DFT results

trigonal ordered Ge₀.₂₅Si₀.₇₅ (space group P3m1, no. 156), biaxially strained by +2.4% in the (0001) plane
functional: AM05
remark: doubtful: the gap is so narrow that the bands may be inverted
electron band mass: 0.12 m_0

trigonal ordered Mg₂Sn₀.₅Si₀.₅O₄ (space group P3m1, no. 156)
functional: GGA-PBEsol
electron band mass: 0.41 m_0

β-tridymite SiO₂ (space group P6₃/mmc, no. 194), sheared by +1.5% between the [11̄00] and [112̄0] axes
functional: GGA-PBEsol
electron band mass: 0.59 m_0
lab value: SiO2 (amorphous): electron mass = 0.5 m_e (film, tunnelling effective mass, thermally grown thin oxide, Fowler-Nordheim tunnelling)

trigonal ordered GaTe₀.₂₅Se₀.₅S₀.₂₅ (space group P3m1, no. 156)
functional: PBE+D3(BJ)
electron band mass: 0.12 m_0

rhombohedral Ag₆AsPS₆ (space group R3, no. 146), ε_[0001] = -1.2%, uniaxial
functional: GGA-PBEsol
electron band mass: 0.45 m_0

PbBr₂, 2D form
functional: GGA-PBE
electron band mass: 0.33 m_0

hexagonal ZnS (space group P6₃mc, no. 186), ε_biax = +2% in the (0001) plane, all other strains zero
functional: GGA-PBEsol
electron band mass: 0.16 m_0
lab value: unstrained ZnS (hexagonal (C6v)): electron mass = 0.28 m_e (single crystal)

tetragonal ScPO₄ (space group I4̄, no. 82)
functional: r²SCAN
remark: doubtful
electron band mass: 0.67 m_0

rhombohedral LiHV₂O₆ (space group R3, no. 146)
functional: GGA-PBEsol
remark: doubtful
electron band mass: 2.24 m_0

Mg3Cd3Zn2S8 (space group C2/m)
functional: vdW-DF-cx
remark: doubtful
electron band mass: 0.26 m_0

monoclinic InGaAl₄N₆ (space group Cm, no. 8), biaxially strained by +1.6% in the (100) plane
functional: r²SCAN+rVV10
electron band mass: 0.26 m_0

orthorhombic PbBiFeTiO₆ (space group Imm2, no. 44), ε_biax = +3% in the (001) plane, all other strains zero
functional: r²SCAN
electron band mass: 1.74 m_0

tetragonal ordered Cs₀.₅Rb₀.₅PbCl₃ (space group P4/mmm, no. 123)
functional: PBE+D3(BJ)
electron band mass: 0.26 m_0

ScInGa2O6 (space group R3)
functional: mBJ
electron band mass: 0.40 m_0

Al4SbAs3 (space group P-43m)
functional: GGA-PBE
electron band mass: 0.13 m_0

tetragonal Cs₂BaPbCl₆ (space group P4/mmm, no. 123), pressure: 6 GPa
functional: GGA-PBE
electron band mass: 0.31 m_0

monoclinic GeSiN₂O (space group Cm, no. 8), ε_biax = -1.5% in the (001) plane, all other strains zero
functional: GLLB-SC
electron band mass: 0.46 m_0

Al5GaAs4Sb2 (space group P1), -1% biaxial strain in the (100) plane
functional: GGA-PBE
electron band mass: 0.09 m_0

Sb₂SeTe₂, 2D form, under an in-plane biaxial strain of +1.2%
functional: r²SCAN
electron band mass: 0.11 m_0

rhombohedral ordered Sn₀.₂Si₀.₈C (space group R3m, no. 160), biaxially strained by -0.75% in the (101̄0) plane
functional: GGA-PBEsol
electron band mass: 0.36 m_0

tetragonal ordered In₀.₆Ga₀.₄P (space group I4̄m2, no. 119)
functional: GGA-PBE
electron band mass: 0.06 m_0

orthorhombic ordered MoS₁.₅Se₀.₅ (space group Pmm2, no. 25)
functional: PBE+D3(BJ)
remark: doubtful
electron band mass: 0.74 m_0

trigonal Zn₃SeTe₂ (space group P3m1, no. 156)
functional: GGA-PBEsol
electron band mass: 0.09 m_0

wurtzite-derived BeSiN₂
functional: r²SCAN
electron band mass: 0.48 m_0